## V (space group Im3̄m), Cl at a vacancy trap site, vacancies in equilibrium, under 1 bar of Cl2, if no compound forms
PBEsol on rescaled r2SCAN geometries results
remark: not checked against measurements; run without spin, though r2SCAN would give the crystal moments
log10 of the chlorine solubility (atoms per host atom) at 100 °C: -13.7
log10 of the chlorine solubility (atoms per host atom) at 400 °C: -9.0
log10 of the chlorine solubility (atoms per host atom) at 800 °C: -6.8

## Ag (space group Fm3̄m), Cl at a vacancy trap site, vacancies in equilibrium, under 1 bar each of HCl and H2, if no compound forms
r2SCAN+rVV10 on rescaled r2SCAN geometries results
remark: not checked against measurements
log10 of the chlorine solubility (atoms per host atom) at 100 °C: -15.1
log10 of the chlorine solubility (atoms per host atom) at 400 °C: -10.1
log10 of the chlorine solubility (atoms per host atom) at 800 °C: -7.7